| Compound | Symmetry | Case | Functional | Remark | Result |
|---|---|---|---|---|---|
| Tl2MnSnCl6 | R-3 | (11-20) surface, 11.1 Å film | HSE06 | not the ground state | magnetization M 0.50 μB/atom |
| Ir3RhAl4 | No. 139 | - | PET-OMAD-S (machine-learned potential) | - | modulus of rigidity (Hill average) 109.8 GPa; Young's modulus (Voigt–Reuss–Hill average) 282.0 GPa; stiffness matrix element C11 375.3 GPa; stiffness matrix element C12 120.2 GPa; stiffness matrix element C13 159.3 GPa; stiffness matrix element C33 335.9 GPa |
| ZrPtIn | No. 216 | - | PET-OMat-S (machine-learned potential) | - | modulus of rigidity (Hill average) 23.65 GPa; Young's modulus (Voigt–Reuss–Hill average) 66.39 GPa; stiffness matrix element C11 171.6 GPa; stiffness matrix element C12 86.07 GPa; stiffness matrix element C44 15.56 GPa; Poisson's ratio ν_H in the Hill approximation 0.403 |
| ordered In0.8Al0.2P0.6Sb0.4 | No. 44 | - | r2SCAN | - | average volume per atom 28.1 Å^3/atom |